First-principles data

With r2SCAN+rVV10, we obtain for a sliding α-In₂Se₃ vdW bilayer (inner cation planes fourfold coordinated, initial stacking AcBbA BcCaB, final stacking AcBbA CaAbC) (out-of-plane pressure of 0.5 GPa, stacking labeled bottom to top, anions in uppercase) (remark: not checked against measurements) a magnitude of the electrostatic potential step across a lone α-In2Se3 layer on this lattice of 1.364 V, a single-layer 2D elastic constant C11 of 75.8 N/m and a single-layer 2D elastic constant C12 of 30.2 N/m.
With ωB97M-V//ωB97X-D3(BJ), we obtain for gaseous Ru(EtCp)2 (name: bis(ethylcyclopentadienyl)ruthenium) a Ru 4d contribution to the hole orbital after ionisation without geometry relaxation of 85 %, a C 2p contribution to the hole orbital after ionisation without geometry relaxation of 13 % and a r_rms of the orbital vacated on vertical ionisation of 1.4 angstrom.
Calculations on an H that isn't a hydroxyl's at interstitial H (charge 0; with a neutral H atom or a hole on O) in amorphous InGaZnO4 (cooled at 3 K/ps) with HSE06 on r2SCAN geometries (remark: a learned potential made the glass; such forms are almost never the stable ones; most sites ionize in HSE06) yield an isotropic ¹H hyperfine coupling (mean over the 5 sites where it's bonded to 2 Zn) of 893 MHz.
Calculations on the reaction [C6H5N]H* + Ru(EtCp)(dmpd) → [C6H5N]Ru(EtCp)* + Hdmpd (Ru(EtCp)(dmpd) = (2,4-dimethylpentadienyl)(ethylcyclopentadienyl)ruthenium) at a full inhibitor layer of aniline (bound by aniline → C6H6N* + ½ H2; 4.5 per nm²) on bare TiN(100) (1.78 nm² cell) with r2SCAN+rVV10 (remark: not checked against measurements; from a constrained structure, not a true saddle; its electronic state is in doubt) yield a barrier height measured from the adsorbed state of 7.18 eV.
Calculations on Nb_{C} in 4H-SiC (4H polytype, C k site, charge state +2, 1 unpaired electron, Nb relaxed off-site, free-carrier scattering neglected, defect concentration 1×10²⁰ cm⁻³) with HSE06 (partly with r2SCAN force constants) + T-matrix and Boltzmann transport (remark: the same calculation in r2SCAN missed its lab check on dopants that give free carriers; the defect's scattering is probably a little low; leaves out scattering by the defect's spin or reorientation; from a small supercell, whose images affect the defect strongly) yield a mean inverse phonon lifetime at 2 THz from defect-induced force-constant changes alone of 0.29 ns⁻¹, a mean inverse phonon lifetime at 3 THz from defect-induced force-constant changes alone of 1.6 ns⁻¹, a mean inverse phonon lifetime at 4 THz from defect-induced force-constant changes alone of 5.5 ns⁻¹, a mean inverse phonon lifetime at 6 THz from defect-induced force-constant changes alone of 62 ns⁻¹, a mean inverse phonon lifetime at 8 THz from defect-induced force-constant changes alone of 210 ns⁻¹ and a mean inverse phonon lifetime at 12 THz from defect-induced force-constant changes alone of 220 ns⁻¹.
With HSE06, we obtain for polar Pca2₁ ZrO₂ with cation-site fractions of 3.12% Sc and 3.12% V (cell and ions relaxed to zero stress, single Zr₃₀ScVO₆₄ SQS cell, single-domain state, 1 along the long axis, 3 along P measured from the fluorite phase) (remark: not checked against measurements) an elastic stiffness coefficient c11 (Voigt notation) of 296 GPa, an elastic stiffness coefficient c22 (Voigt notation) of 385 GPa, an elastic stiffness coefficient c33 (Voigt notation) of 384 GPa, an elastic stiffness coefficient c23 (Voigt notation) of 126 GPa, an elastic stiffness coefficient c13 (Voigt notation) of 84 GPa and an elastic stiffness coefficient c12 (Voigt notation) of 114 GPa.
Calculations on the reaction N-H* + MoCl5 → N-MoCl4* + HCl at a full inhibitor layer of octylphosphonic acid (bound by OctPO3H2 + NH2* → PC8H18O3* + NH3; 4.3 per nm²) on a-Si₃N₄ slab terminated by NH₂ (4.3 nm⁻²) and NH (4.3 nm⁻²) (10 Pa gas pressure, 1.16 nm² cell) with transition-state theory on optB88-vdW//r2SCAN+rVV10 (remark: not checked against measurements; from a constrained structure, not a true saddle; its edge-sharing tetrahedra may be unusually reactive; one patch of a glass that a learned potential made; other bonds change too; the final products' energy is unknown; the slab has a lower form; with estimated vibrations) yield a log10(r_net / s⁻¹) per site at 250 °C, competing reactions neglected of -45.3, a log10(r_net / s⁻¹) per site at 400 °C, competing reactions neglected of -35.7 and a log10(r_net / s⁻¹) per site at 550 °C, competing reactions neglected of -29.5.
Calculations on V_O in amorphous In-Zn-O (In:Zn = 1:1 at. ratio) (averaged over sites) with r2SCAN + transition-state theory (remark: a learned potential made the glass; not checked against measurements) yield a log10 of the vacancy hop rate (s⁻¹), lowest-barrier hop, charge state +2, 100 °C of 5.2, a log10 of the vacancy hop rate (s⁻¹), lowest-barrier hop, charge state +2, 250 °C of 7.4 and a log10 of the vacancy hop rate (s⁻¹), lowest-barrier hop, charge state +2, 400 °C of 8.7.